{"formula": "monoclinic NiAl2S4", "sg": "C2/m", "case": "constrained to the NiGa2S4 lattice", "xc": "optB86b-vdW", "largest spin moment on one atom [μB]": 1.202}
{"formula": "cubic Ba2LaFeO6", "sg": "Fm-3m", "case": "constrained to the Ba2ScFeO6 lattice", "xc": "GGA-PBEsol", "largest spin moment on one atom [μB]": 2.216}
{"formula": "trigonal Hf2VS3Se3", "sg": "P3m1", "case": "constrained to the Hf2SnS3Se3 lattice", "xc": "HSE06 hybrid DFT", "largest spin moment on one atom [μB]": 1.289}
{"formula": "monoclinic Sr2MnPbTe4", "sg": "P2/m", "case": "constrained to the Sr2CaPbTe4 lattice", "xc": "optPBE-vdW", "largest spin moment on one atom [μB]": 4.367}
{"formula": "tetragonal gadolinium sulfofluoride (GdSF)", "sg": "P4/nmm", "xc": "B3LYP", "largest spin moment on one atom [μB]": 6.855}
{"formula": "rhombohedral FrCoF6", "sg": "R-3", "case": "constrained to the FrRhF6 lattice", "xc": "r²SCAN+rVV10", "largest spin moment on one atom [μB]": 1.466}
{"formula": "SrMnSn", "sg": "P4/nmm", "xc": "HISS", "largest spin moment on one atom [μB]": 4.610}
{"formula": "rhombohedral PtNi3O6", "sg": "R3", "xc": "PBEsol+SOC", "largest spin moment on one atom [μB]": 1.286, "largest orbital moment on one atom, in size [μB]": 0.082}